Simulation summary

Within HSE, a ZrSiC₂(11-20) slab in P6₃mc (8.3 Å film) is found to have a calculated bandgap of 1.70 eV. Within HSE06@PBE, a GaAl₂P₂As(010) slab in Imm2 (17.8 Å film) is found to have a calculated bandgap of 1.72 eV. Within LDA, PdSe₂O₅ in C2/c is found to have a calculated bandgap of 0.58 eV. Within GGA-PBE, an AgReO₄(001) slab in I4₁/a (8.7 Å film) is found to have a calculated bandgap of 2.23 eV. A two-dimensional crystal of GeSb₂SeTe₃ in R3m (2 layers) was studied in r²SCAN (remark: doubtful: so small a gap may close between the k-points), where its calculated bandgap equals 0.08 eV. Within LDA, YScAlInN₄ in Pmm2 is found to have a calculated bandgap of 1.29 eV. Within LDA, Sb2STe2 in R3m (remark: doubtful: the k-points may have missed a band edge, or a crossing of bands) is found to have a calculated bandgap of 0.43 eV. LaY₄N₅ in R-3m was studied in HSE06+D3(BJ)-ATM, where its calculated bandgap equals 0.97 eV.